First-principles data

With HSE, we obtain for a substitutional Al impurity at the Zn site (AlZn) in B2 YbZn [Pm-3m, no. 221] (1 in 16) (remark: doubtful) a density of states N(E) averaged over approximately EF ± 0.4 eV of 0.548 states/eV per atom.
With rev-vdW-DF2, we obtain for a substitutional P impurity at the Si site (PSi) (site 1 of 2) in trigonal NbMoSi2C4 [P3m1, no. 156] (1 in 8) a density of states N(E) averaged over approximately EF ± 0.4 eV of 0.459 states/eV per atom.
Calculations on a substitutional Mn impurity at the Ga site (Mn_{Ga}) in V2GaC MAX phase (1 in 8) with MACE-MPA-0 (machine-learned potential) yield an energy of substitution of 1.01 eV.
With TASK, we obtain for a substitutional Al impurity at the Mg site (AlMg) in monoclinic Mg2Pb2SnS5 [C2/m, no. 12] (1 in 6) a computed largest Eg near the Fermi energy of 0.264 eV and a computed highest occupied to lowest unoccupied eigenvalue gap of 0.000 eV.
With HSE, we obtain for rhombohedral Na2ZrTeO6 [R-3, no. 148] a V/N of 11.9 Å3/atom.
With optB88-vdW, we obtain for tetragonal TiNb2Cu (1 1 0) [P4mm, no. 99] (9.2 Å film) a workfunction of 4.15 eV.
Calculations on a neutral Ru self-interstitial (Ru_{i}) in monoclinic LaRuSn [C2/m, no. 12] (36-atom cell, from the pure elements) with r²SCAN+SOC (remark: doubtful: it includes the strain energy of another functional's geometry) yield a ΔEf of 1.99 eV.
With r²SCAN, we obtain for tetragonal SrCuRhSb2 (1 0 0) [P4/nmm, no. 129] (6.8 Å film) an average nearest-neighbour interatomic distance of 2.721 Å, a film thickness (nucleus to nucleus) of 5.023 Å and a minimum nearest-neighbour distance of 2.557 Å.
Calculations on a substitutional Ti impurity at the Ta site (TiTa) in tetragonal TaMnPd6 [P4/mmm, no. 123] (1 in 4) with BEEF-vdW yield a density of states N(E) averaged over approximately EF ± 0.4 eV of 0.500 states/eV per atom, a spin polarization near EF of 17.18 %, a net spin magnetisation per cell of 17.84 Bohr magnetons and a maximum local spin moment of 4.005 Bohr magnetons.
Calculations on hexagonal PbRuO3 [P63mc, no. 186] with SG4 yield a density of states N(E) averaged over approximately EF ± 0.4 eV of 0.574 states/eV per atom.
Calculations on a neutral O interstitial (O_{i}) in rhombohedral NaRhS2 [R-3m, no. 166] (28-atom cell) with GLLB-SC yield a computed largest Eg near the Fermi energy of 1.994 eV and a computed highest occupied to lowest unoccupied eigenvalue gap of 1.994 eV.
With HISS, we obtain for hexagonal Ba3AlN3 [P63/m, no. 176] a computed minimum direct band gap of 1.576 eV.
With GGA-PBEsol, we obtain for a substitutional Ge impurity at the Ni site (GeNi) (next to 8 Fe and 4 Mn) in tetragonal Mn3Fe6PdNi2 [P4mm, no. 99] (1 in 8) (remark: doubtful: the cells may be in different spin or electronic states, so their differences needn't come from the stated change) a spin polarization near EF of -0.30 %, a net spin magnetisation per cell of 48.19 Bohr magnetons and a maximum local spin moment of 2.372 Bohr magnetons.
Calculations on Nb substituting for Sn in rock-salt SnSe [Fm-3m] (1 in 16) with r²SCAN yield an energy of substitution of 0.66 eV.
With rVV10, we obtain for monoclinic ordered Hf0.8Zr0.2Se2 [C2/m, no. 12] a V/N of 25.8 Å3/atom.
With BEEF-vdW, we obtain for cubic TiMnRhGe (1 1 0) [F-43m, no. 216] (8.4 Å film) a magnetization M of 0.30 μB per atom.